Computed values

Crystal; Symmetry; Case; Functional; Result
B-Nb2O5; C2/c; interstitial Pt; r²SCAN; "Bader charge of the Pt atom in charge state +6 1.93 e; Bader charge of the Pt atom in charge state +5 1.81 e; Bader charge of the Pt atom in charge state +4 1.62 e; Bader charge of the Pt atom in charge state +2 0.93 e"
ordered Ga0.25Al0.75P; P-43m; Pt substitutional on Al (Pt_Al), atomically ordered alloy; r²SCAN; "Bader charge of the Pt atom in charge state +2 -0.23 e; Bader charge of the Pt atom in charge state -2 -0.41 e"